First-principles data

| Formula | Case | Theory | Remark | Shift in adsorption energy vs. the clean surface (positive if weaker) [eV] |
|---|---|---|---|---|
| Ru(CH3)Cp(CO)2 adsorbed on Ru(0001) precovered with 7.5 CO per nm² | periodic surface cell of 1.59 square nanometres | rev-vdW-DF2 | this method missed its lab check on clean surfaces; it may split as it lands | 0.28 |
| Zn(C₂H₅)₂(ads) on Ir(111) with an initial acetylacetonate coverage of 3.1 per nm² | 1.61 nm² cell, acac: acetylacetonate | rev-vdW-DF2 | this method missed its lab check on clean surfaces; it may split as it lands; an adsorbed state may be short-lived; the layer has a lower arrangement that the search missed; the search may have missed a lower arrangement of the layer; the clean surface's cell may differ in width; it binds differently on the clean surface | 1.41 |
| SiHI2 adsorbed on Si-terminated Mo3Si(110) precovered with 5.9 I per nm² | 1.35 nm² cell | rev-vdW-DF2 | this method missed its lab check on clean surfaces; the layer rearranges into a higher form than its reference, and a lower one may exist; an adsorbed state may be short-lived | 2.22 |
| N₂H₄(ads) on C₆H₆-precovered Mo(321) with a C₆H₆ areal density of 1.2 × 10^14 cm⁻² | periodic surface cell of 1.67 square nanometres | rev-vdW-DF2 | this method missed its lab check on clean surfaces; the clean surface's cell may differ in width | 0.13 |
| CH₃O adsorbate on Rh(211) with an existing adlayer of 1.7 C5H4Me per nm² | periodic surface cell of 1.78 square nanometres | rev-vdW-DF2 | this method missed its lab check on clean surfaces; the layer has a lower arrangement that the search missed; the clean surface's cell may differ in width | 0.09 |